First-principles data

We ran r2SCAN+SOC on Ti replacing Sc (TiSc) (next to 3 As, 1 Ge and 2 Se) in monoclinic Sc4GeAs2Se (P2/m, No. 10) (6.25% Ti-doped) and found that its electronic density of states near the Fermi level (within about 0.4 eV) is 0.234 states/eV per atom.

We ran EAM (force field) on Co2NiAl3 (P3m1) and found that its bulk modulus K is 164 GPa.

We ran PBEsol on tetragonal Na3AuO2 (P4_2/mnm, No. 136) and found that its formation enthalpy is -1.08 eV/atom.

When Si replacing Al (Si_Al) in rhombohedral Zr2VAl3 (R-3m, No. 166) (1/12 substitution) is calculated with r2SCAN, the electronic density of states near the Fermi level (within about 0.4 eV) is 0.806 states/eV per atom.

When a (110) slab of tetragonal Hf3RhCu2 (P4/mmm, No. 123) (film thickness 9.2 Å) is calculated with PBEsol, the work function φ is 4.00 eV.

When tetragonal Ti5GeSb2 (I4/mcm, No. 140) is calculated with PBEsol (remark: without LO-TO splitting), the maximum zone-center phonon frequency (no LO-TO splitting) is 331 cm^-1.

When a (10-10)-oriented slab of Li3YAs2 (thickness: approx. 11 Å, indexing: ordered cell, substitution: Na for outermost Li) is calculated with PBEsol, the conduction band minimum below the vacuum level is 2.93 eV.

When the (10-11) surface of Hf3N4 (R-3m) (14.6 Å film) is calculated with HSE06, the conduction band minimum below the vacuum level is 3.92 eV.

When P replacing C (PC) in tetragonal HfZr2CN2 (I4/mmm, No. 139) (1/5 substitution) is calculated with r2SCAN, the substitution energy is 1.51 eV.

We ran N12 on a neutral Ga vacancy (VGa) in orthorhombic ordered In0.5Ga0.5P0.25As0.75 (Fmm2, No. 42) (32-atom cell, chemical potentials of the pure elements) (remark: doubtful: it includes the strain energy of another functional's geometry) and found that its E_form is 3.53 eV.

When Nb replacing Ti (NbTi) in C15 TiCr2 (1/8 substitution) is calculated with HSE06, the substitution energy is -0.06 eV.

We ran HSE06 on a sheet of Hf5S8Se2 and found that its theoretical maximum bandgap in the neighbourhood of the Fermi energy is 1.880 eV and its theoretical HOMO-LUMO energy gap ΔEHL is 1.880 eV.